DFT results

* Cu4P4As3N5 (space group P1): PET-MAD-S 1.6 (machine-learned potential) (remark: doubtful: the cell and its end members may not have kept one structure) formation energy referenced to the I$\bar{4}$2d phases of CuPN$_{2}$ and CuPAs$_{2}$ 195.2 meV atom⁻¹